Calculated properties

At the TASK level, interstitial H near the Si(110)/SiO2 interface (0.0 Å into Si from interface 2, 1 O bond(s) at q = +1, 1 Si bond(s) at q = -1) (remark: one site in one model; a metastable level in HSE06; the same calculation in HSE06 missed its lab check) shows a (0/-1) charge transition level above the Si VBM of 0.35 eV.
According to HSE, nitrogen vacancy near the interface of silicon (001) with Si4O5N2 (d = 4.1 Å from interface 1 into a-Si4O5N2, local coordination 3 × Si) (remark: one site in one model; the defect moves or rebonds away from this site; includes a wider rearrangement of the stack; this method missed its lab check) has a (+1/-1) charge transition level above the Si VBM of 0.87 eV, a (+1/-1) charge transition level below the CBM of Si of 0.26 eV, a thermodynamic charge-state transition energy (+1/-1) measured from the valence band top of amorphous Si4O5N2 of 3.24 eV and an Ec − E(+1/-1), amorphous Si4O5N2 of 2.76 eV.
According to TASK, nitrogen vacancy near the interface of silicon (111) with Si3N4 (d = 3.6 Å from interface 2 into a-Si3N4, local coordination 3 × Si) (remark: one site in one model; a metastable level in HSE06; the glass itself may hold the carrier; the carrier is trapped on other atoms nearby; not converged with the cell's size; the same calculation in HSE06 missed its lab check) has a (0/-1) charge transition level above the Si VBM of 0.79 eV.
According to HSE, interstitial H near the Si(001)/HfO2 interface (7.9 Å into the Si from interface 2, the lower (001) face of Si against HfO2, bonded to 2 Si at charge +1, bonded to 1 Si at charge -1) (remark: one site in one model; a metastable level; its depth differs with its charge; this method missed its lab check) has a (+1/0) charge transition level above the Si VBM of 0.90 eV, a (+1/0) charge transition level below the CBM of Si of 0.23 eV, a thermodynamic charge-state transition energy (+1/0) measured from the valence band top of amorphous HfO2 of 3.67 eV and an Ec − E(+1/0), amorphous HfO2 of 1.88 eV.